{"compound": "RuFeP₄", "space_group": "P2/m, monoclinic", "method": "N12", "remark": "doubtful: the gap is so narrow that the bands may be inverted", "electron effective mass m* [m_e]": 1.30}